Computed values

As measured, Ca2InN (orthorhombic) has a density of 3.915 g/cm³ (single crystal, 160 K, X-ray density from lattice parameters). At the r2SCAN level, Ca₂InN (#63) shows a theoretical density of 3.95 g/cm³, an energy relative to competing phases of -21 meV atom⁻¹, a cohesive energy per atom of 3.68 eV per atom and a DOS at the Fermi level of 0.28 per eV per atom. At the r2SCAN+rVV10 level, KPdH₄ (#65) shows a largest plasma energy ħω_p along any direction of 2.81 eV. According to r2SCAN+rVV10, CsNa₂BP₂ (#139) has a B0 of 26 GPa. According to HSE06+D3, MoTeS (#186) has a calculated band gap Eg of 0.71 eV. According to HSE06, HgScO2F (Pmmm) has a high-frequency dielectric constant of 3.25, a frequency of the softest optical mode at the Brillouin-zone center of 100 1/cm and a highest Γ-point phonon frequency including LO–TO splitting of 814 1/cm. According to PBE, La2ZnSb4 (P-4m2) has a net magnetization of 0.00 μB per atom. According to HSE06, ordered CdIn₀.₅Al₀.₅S₂ (#121) has a volume per atom of 25.3 A^3/atom. At the isotropic Eliashberg theory in PBEsol level, KNa₂ (#194) shows a Tc (isotropic Migdal–Eliashberg) of 0.0 K. At the r2SCAN, of the electrons alone, at long wavelengths level, double perovskite Ba₂YSbO₆ (#225) shows a linear birefringence of 0.000 and a refractive index of 1.990. At the r2SCAN level, AlB2-type CaB₂ shows a theoretical density of 2.80 g/cm³, an energy relative to competing phases of 181 meV atom⁻¹, a cohesive energy per atom of 5.03 eV per atom and a DOS at the Fermi level of 0.29 per eV per atom. At the HSE06 level, La₄AsO₄I (#123) shows a calculated band gap Eg of 0.40 eV. According to r2SCAN+rVV10, CuTeI (P21/c) has a volume per atom of 30.0 A^3/atom.